Simulation summary

crystal  functional  remark  W-I separation at the saddle point for the dissociating bond [Å]  ν‡ (magnitude of the imaginary frequency, fixed slab) [cm-1]  total net Bader charge of the adsorbed species in the TS geometry [e]  ZPE correction to E$_{a}$,fwd [eV]
WOI(ads) → WO(ads) + I(ads) on Si-terminated tetragonal WSi$_{2}$(112)  rev-vdW-DF2  the surface itself rearranges  3.43  24  -1.13  -0.01
dissociation of adsorbed WOI into adsorbed WO and I on W(110)  rev-vdW-DF2  -  3.38  36  -0.89  -0.01